Relaxed structures from a DFT study of interstitial Si near the interface of SiO2 on Si3N4

They can include metastable forms and reference structures, such as a clean host or a free molecule. Learned potentials proposed many of the starting structures, and made any amorphous part.

A periodic cell (H22N162O150Si195, charge +1, net moment 1 μB), relaxed in HSE06:
529
Lattice="11.3 11.3 0 -11.3 11.3 0 0.0291 0.0511 25.4063" pbc="T T T"
O 6.305 10.144 0.129
O -4.994 10.153 0.144
Si -4.439 8.629 0.246
Si 6.867 8.623 0.241
Si 3.217 9.731 0.298
Si -8.082 9.753 0.319
O -0.813 10.59 0.327
O 10.495 10.59 0.339
O -2.291 5.899 0.372
N 1.799 6.481 0.35
N -0.58 7.871 0.437
O -2.301 17.227 0.362
N 1.796 17.788 0.35
N -0.575 19.179 0.44
Si -1.649 2.26 0.707
Si -1.666 13.566 0.706
O 4.996 5.922 0.799
N -7.106 8.386 0.816
N 4.192 8.371 0.813
O 4.983 17.234 0.806
N 1.677 9.274 0.869
N 1.682 20.584 0.891
O -0.204 2.961 0.969
O -0.218 14.265 0.957
Si 1.163 2.032 1.078
N 3.783 11.15 1.07
N -7.513 11.161 1.105
Si 1.149 13.338 1.065
Si -5.167 16.103 1.091
Si 6.118 16.114 1.094
N -2.99 3.102 1.287
Si 3.489 3.84 1.333
Si -5.781 10.921 1.292
Si 5.515 10.916 1.27
N -3 14.406 1.304
Si 3.479 15.143 1.324
Si -1.284 6.619 1.411
Si -1.287 17.926 1.41
N -5.023 12.346 1.635
N 6.277 12.344 1.606
O -8.732 13.85 1.689
O 2.556 13.853 1.675
N -6.203 14.82 1.736
N 5.088 14.824 1.723
N -4.674 7.967 1.831
N 6.63 7.969 1.83
N -2.029 12.185 1.84
N 9.277 12.184 1.845
Si -0.678 11.135 1.883
Si 10.63 11.135 1.896
N -0.084 5.52 2.006
Si 1.535 6.144 1.971
N -0.092 16.82 2.005
Si 1.527 17.448 1.971
Si -3.518 12.908 2.092
Si 7.783 12.904 2.07
N 0.692 0.887 2.228
N 0.675 12.194 2.218
N 2.724 4.973 2.342
N 2.715 16.274 2.335
N -4.186 5.29 2.434
Si -6.263 8.429 2.379
Si 5.036 8.425 2.373
N -4.184 16.591 2.436
Si 1.307 9.201 2.565
Si 1.315 20.507 2.587
Si -5.772 13.466 2.737
Si 5.526 13.463 2.706
Si -3.257 3.9 2.795
N -6.082 10.065 2.807
N 5.207 10.066 2.789
Si -3.261 15.203 2.814
Si -3.896 6.931 2.95
N -2.142 7.116 2.895
H -1.023 9.06 2.934
N -0.313 9.778 2.851
Si -7.528 11.03 2.897
Si 3.758 11.029 2.861
N -2.143 18.41 2.902
N -0.307 21.081 2.869
Si -3.898 18.231 2.953
H -1.015 20.361 2.954
N 1.488 7.554 3.078
N 1.483 18.854 3.084
N -4.216 13.857 3.43
N 7.08 13.853 3.402
Si -0.307 4.623 3.453
H 3.638 6.894 3.476
N -8.898 10.189 3.525
N 2.385 10.197 3.492
Si -0.311 15.92 3.454
H 3.63 18.206 3.491
N 4.309 12.573 3.605
N 0.888 3.43 3.749
N -1.798 3.857 3.727
N -6.889 7.507 3.701
N 4.417 7.495 3.694
N -6.977 12.572 3.651
N 0.885 14.728 3.741
N -1.799 15.147 3.739
Si 0.728 1.697 3.838
Si 0.712 12.999 3.829
Si 2.386 15.546 3.843
Si 2.392 4.244 3.852
H -1.557 1.855 4.102
H -1.568 13.17 4.108
N -0.811 1.28 4.458
Si -1.632 6.729 4.528
N -0.827 12.593 4.471
Si -1.636 18.004 4.531
N -0.127 6.005 4.642
N -4.459 7.388 4.575
N 6.842 7.376 4.584
N -0.124 17.296 4.644
N 2.43 5.671 4.735
Si 1.357 6.922 4.719
N 2.429 16.972 4.727
Si 1.358 18.224 4.725
N -9.322 12.446 4.918
N 1.971 12.447 4.894
N 3.444 3.527 4.998
N 3.448 14.831 4.981
N -2.843 5.563 5.115
Si -9.378 10.721 5.111
Si 1.904 10.721 5.08
Si -7.757 13.165 5.122
Si 3.536 13.166 5.071
N -2.855 16.839 5.117
Si -6.036 7.224 5.16
Si 5.26 7.203 5.158
H -3.879 13.749 5.25
H 7.459 13.748 5.168
Si -2.248 4.025 5.441
Si -2.258 15.306 5.457
N 0.338 10.421 5.664
N 0.359 21.701 5.682
N -2.03 7.801 5.834
Si -1.007 11.621 5.803
Si 10.315 11.591 5.776
N -2.017 19.054 5.85
Si -3.498 6.858 5.913
N 8.107 13.995 5.927
Si 3.339 16.296 5.941
Si -3.502 18.135 5.923
Si 3.324 4.988 5.96
N 4.886 5.661 6.027
N -3.217 14 5.992
N 4.893 16.979 6.01
N 1.869 7.698 6.21
N 3.1 10.131 6.199
H 5.624 10.679 6.202
N 1.893 18.999 6.214
N -8.197 10.152 6.255
N 8.96 10.649 6.258
N -2.366 10.706 6.332
H -0.434 16.288 6.349
H -0.443 5.01 6.366
H -5.714 10.685 6.475
N -1.109 4.3 6.644
N -6.2 8.286 6.566
N 5.084 8.276 6.552
N 4.23 12.815 6.624
N -1.1 15.582 6.639
N -7.102 12.843 6.708
Si -7.911 8.53 6.8
Si 3.372 8.516 6.782
Si 4.38 11.101 6.838
Si -1.998 9.093 6.896
Si -1.98 20.358 6.887
Si -6.997 11.14 7
N -0.558 0.83 7.323
N -0.538 12.134 7.349
N 2.293 5.16 7.37
N -4.269 6.57 7.394
Si 0.382 10.627 7.365
N 2.327 16.472 7.362
Si -5.487 16.56 7.437
Si 5.829 16.58 7.411
N -4.282 17.844 7.401
Si 0.372 21.925 7.387
Si 7.507 13.776 7.508
Si -3.789 13.777 7.595
N 6.107 14.848 7.591
Si 1.845 6.784 7.729
N 7.716 9.146 7.73
Si 8.026 10.875 7.72
N -5.204 14.835 7.685
Si 1.874 18.09 7.735
Si 6.344 8.126 7.847
N -3.561 9.171 7.801
Si -3.256 10.905 7.847
N 6.842 12.141 7.84
Si -4.936 8.148 7.866
N -0.526 9.284 7.934
N -4.457 12.168 7.989
Si 4.736 13.835 8
N -0.522 20.564 7.951
N 1.673 11.486 8.115
Si -6.611 13.858 8.116
Si -1.039 3.788 8.232
N -9.659 11.498 8.159
N 0.647 14.436 8.228
Si -0.991 15.06 8.219
N 0.59 3.146 8.272
N 3.188 7.675 8.31
N 3.203 18.993 8.329
Si 0.538 1.483 8.416
Si 0.582 12.778 8.412
N -2.359 2.702 8.492
N -2.302 13.979 8.53
Si 1.955 4.061 8.627
N 4.328 10.778 8.561
Si 2.011 15.347 8.593
N -7.07 10.853 8.731
N 3.339 14.385 8.828
N 4.957 16.846 8.842
N 4.917 5.527 8.851
N 0.587 6.946 8.916
N -8.036 14.389 8.9
N 0.628 18.239 8.936
N 8.887 11.151 9.181
Si 5.729 11.637 9.151
Si 0.256 8.597 9.264
Si 2.725 10.872 9.291
N -2.36 11.185 9.31
Si -5.625 11.691 9.272
Si 0.26 19.884 9.294
Si -6.959 7.016 9.434
Si 4.311 7.001 9.431
N 5.636 8.126 9.462
N -5.645 8.158 9.486
Si -8.7 10.964 9.452
N -1.093 4.864 9.569
Si 9.413 12.749 9.573
N 5.198 13.146 9.601
N -1.023 16.117 9.568
H -6.017 16.268 9.611
H 5.345 16.294 9.597
Si -1.8 12.786 9.684
N -6.211 13.173 9.744
N 1.749 9.512 9.803
N 1.698 20.836 9.877
N -0.211 1.263 9.973
N -0.085 12.613 10.043
H -1.926 16.236 9.999
H -1.946 4.833 10.106
N 1.682 4.841 10.15
N 1.739 16.095 10.132
Si 0.225 5.752 10.181
Si 0.286 17.018 10.171
N 6.477 10.638 10.279
Si 3.706 13.576 10.321
N -4.816 10.69 10.352
Si -7.758 13.596 10.435
N 2.69 12.169 10.519
Si 8.06 11.166 10.67
N -8.9 12.279 10.692
Si 5.891 9.124 10.83
Si -3.243 11.257 10.764
N -0.372 8.707 10.859
Si -5.411 9.163 10.862
N -0.391 19.936 10.882
N 3.852 6.482 11.023
H -2.508 7.111 10.988
N 8.437 12.865 10.964
N -2.865 12.97 11.019
N 3.882 17.766 11.016
H -2.493 18.284 11.021
Si 1.095 12.17 11.218
Si 2.887 5.031 11.338
Si 2.956 16.292 11.306
Si 0.635 0.846 11.379
Si 1.212 9.199 11.399
Si 1.163 20.492 11.463
Si -1.34 7.59 11.74
N 3.683 14.719 11.66
N -7.711 14.783 11.73
N -0.156 6.291 11.814
N -0.117 17.506 11.82
Si -1.324 18.792 11.752
O 7.072 8.738 11.911
N -6.827 9.135 11.913
N 4.495 9.145 11.903
O -4.225 8.827 11.96
N 1.018 10.688 12.166
N 8.711 10.755 12.235
Si -7.536 7.604 12.3
Si 3.766 7.62 12.307
N -10.406 10.649 12.273
N 2.046 8.037 12.403
N -2.697 10.957 12.41
N 2.04 19.291 12.399
Si 9.067 12.473 12.482
N -0.531 1.585 12.598
Si -2.554 12.696 12.651
O 2.237 16.674 12.732
O 2.193 5.441 12.765
Si 1.124 6.645 12.912
Si 1.165 17.886 12.907
Si 7.457 9.921 13.001
N 6.101 11.047 13.024
O -5.755 15.95 13.013
O 5.542 15.994 12.96
Si -3.935 10.009 13.08
N -5.333 11.063 13.086
Si 0.54 13.139 13.208
N -1.13 13.506 13.186
Si 4.474 14.782 13.236
N -1.754 8.22 13.286
Si -6.768 10.18 13.331
Si 4.639 10.209 13.298
Si -6.938 14.843 13.31
N -1.702 19.4 13.308
H -1.162 9.006 13.534
O -8.124 11.029 13.538
O 3.282 11.076 13.515
H -1.124 20.203 13.532
O 8.004 12.96 13.64
N -6.681 7.01 13.747
Si 1.708 10.746 13.717
O -3.673 13.16 13.735
O -6.281 13.438 13.705
O 5.342 13.508 13.662
N 4.63 7.023 13.754
Si -9.687 10.694 13.811
O -3.88 17.999 13.849
Si -5.321 5.936 13.912
O -3.89 6.749 13.859
Si -5.33 17.219 13.93
Si 6.496 12.429 13.957
Si -5.094 12.443 14.054
Si 0.069 1.858 14.151
O 1.11 3.077 14.239
O 0.837 14.548 14.188
O 0.954 12.045 14.323
Si -0.945 14.824 14.258
O 0.764 6.943 14.475
Si -2.947 7.949 14.494
O 3.382 14.965 14.505
O 0.814 18.102 14.493
Si -2.913 19.171 14.499
N 7.579 9.393 14.648
O -10.419 11.842 14.638
O 3.469 3.847 14.67
N -3.813 9.438 14.696
O 1.344 9.527 14.677
O 1.373 20.665 14.672
N -6.532 9.491 14.914
N 4.867 9.525 14.88
O -1.113 2.106 15.201
Si -6.845 7.864 15.238
Si 4.473 7.915 15.227
O 6.185 16.444 15.319
Si 1.44 8.088 15.419
Si 2.094 14.606 15.424
O -5.107 16.468 15.357
Si 2.15 3.311 15.471
O -5.078 11.788 15.546
O 6.414 11.797 15.462
Si 1.463 19.266 15.455
Si 6.296 10.161 15.63
Si -5.12 10.139 15.682
O -1.294 14.399 15.73
O 2.969 7.723 15.75
O 2.983 18.869 15.804
O -2.238 7.74 15.926
O -2.219 18.907 15.934
O 2.326 13.168 16.131
O -5.733 7.365 16.326
O -8.953 13.188 16.281
O 5.522 7.381 16.361
O 1.438 4.378 16.499
O 1.367 15.616 16.488
Si -5.012 5.954 16.714
Si -1.126 1.962 16.803
Si -5.066 17.266 16.755
O -0.87 5.804 16.854
O 0.753 8.264 16.86
O 0.785 19.474 16.898
O 0.021 12.351 17.018
O -0.959 16.925 16.976
Si -1.098 13.495 17.066
Si -2.064 6.813 17.236
O 6.139 9.952 17.241
O 8.691 12.805 17.173
O 0.025 0.954 17.292
O -5.247 9.898 17.29
Si 1.609 12.213 17.293
O -2.554 12.896 17.272
Si -2.1 18.036 17.291
Si 0.112 4.66 17.427
O -3.538 6.122 17.355
O 1.857 10.602 17.435
Si -9.672 12.176 17.389
O -3.603 17.427 17.432
O -0.818 3.358 17.513
O -9.395 10.547 17.468
Si 0.167 15.958 17.611
O -5.945 16.386 17.737
O 5.412 16.399 17.721
Si 1.144 9.268 18.083
O -0.552 14.591 18.11
Si 1.176 20.518 18.102
O -6.694 14.055 18.387
O 4.638 14.079 18.358
O -1.705 7.562 18.641
Si 5.786 10.761 18.613
O 2.208 12.896 18.629
Si -3.421 13.073 18.616
Si 7.92 13.074 18.555
O -4.12 14.53 18.628
O 7.232 14.541 18.572
O -0.271 9.737 18.719
Si -5.537 10.73 18.659
O 4.316 11.443 18.72
O -4.528 11.957 18.683
O 6.765 12.007 18.722
Si -5.598 15.19 18.75
Si 5.758 15.195 18.724
O -1.699 18.807 18.665
O -0.253 20.97 18.719
O -6.984 11.429 18.813
O -9.102 12.823 18.762
O 0.486 5.071 18.923
O 0.685 16.615 18.967
Si 3.767 12.927 19.089
O 2.031 8.423 19.171
Si -7.541 12.913 19.163
O 2.056 19.693 19.215
Si -1.378 8.881 19.546
Si -1.371 20.143 19.55
O 8.992 12.796 19.718
O -2.787 9.616 19.801
O 8.514 9.578 19.77
O -2.354 12.787 19.776
O 5.986 9.84 19.934
O -5.311 9.834 19.99
O 3.785 6.586 20.205
O -5.64 15.929 20.173
O 5.707 15.924 20.154
O 3.825 17.885 20.237
Si 0.684 4.973 20.517
Si 2.45 7.489 20.462
Si 2.506 18.805 20.521
O 3.83 13.382 20.633
Si 0.751 16.345 20.574
O 1.797 3.821 20.73
O -7.428 13.414 20.69
O 1.813 15.138 20.726
O 1.263 6.453 20.902
Si -3.968 9.849 20.902
Si 7.326 9.842 20.857
O -0.725 8.774 21.039
Si 4.78 5.632 21.085
Si 4.826 16.909 21.084
O 1.341 17.785 21.062
O -0.737 20.049 21.051
O -0.686 4.549 21.321
Si -2.384 12.296 21.313
Si 8.929 12.283 21.251
O -0.653 15.887 21.305
Si 3.088 3.255 21.52
O 7.625 11.32 21.5
Si 3.102 14.537 21.497
O -3.683 11.324 21.565
O -1.104 11.373 21.645
O 10.2 11.355 21.604
O -8.403 8.52 21.73
O 2.827 8.476 21.698
O 3.986 15.819 21.946
O 3.936 4.563 21.968
O -5.505 6.507 21.987
O 5.755 6.54 21.971
O -4.042 8.694 22.029
O 7.233 8.704 22.003
O 8.938 13.695 22.046
Si -0.492 9.965 22.148
O -2.355 13.729 22.07
Si -0.488 21.258 22.138
O 1.085 10.273 22.377
O 1.089 21.571 22.359
Si -1.287 3.539 22.48
Si -1.264 14.875 22.47
O -8.67 13.768 22.826
O 2.643 13.761 22.809
Si -4.498 7.384 22.889
Si 6.783 7.396 22.871
O -0.038 2.681 23.015
Si -9.121 9.247 22.974
Si 2.16 9.215 22.961
O -0.02 14 22.988
O -3.216 6.476 23.292
O -3.238 17.775 23.264
O -1.189 9.45 23.504
O -1.179 20.766 23.506
Si 1.382 2.942 23.7
O -1.999 4.308 23.715
Si 1.397 14.25 23.683
O -1.964 15.651 23.707
O 1.448 15.928 23.75
O 1.433 4.619 23.771
O 1.261 8.147 23.79
O 1.282 19.476 23.804
O 3.67 6.543 24.014
O 3.672 17.852 24.012
O 3.206 9.825 24.052
O -8.097 9.874 24.075
N -5.197 7.784 24.4
N 6.104 7.78 24.395
Si -2.977 16.676 24.44
Si -2.978 5.358 24.454
Si 2.534 5.502 24.59
Si 2.533 16.814 24.585
H -1.727 1.816 24.745
H -1.754 13.135 24.74
O 1.491 1.887 24.923
O 1.485 13.198 24.91
O -4.392 4.775 25.035
O -4.378 16.068 25.028
Si -6.605 7.174 25.145
Si 4.699 7.162 25.142
Si -1.35 9.266 25.096
Si -1.344 20.574 25.097
O 3.35 4.237 25.191
O 3.346 15.545 25.184
Si 1.073 7.994 25.383
O -2.864 8.878 25.365
O 8.44 8.88 25.358
Si 1.08 19.311 25.393
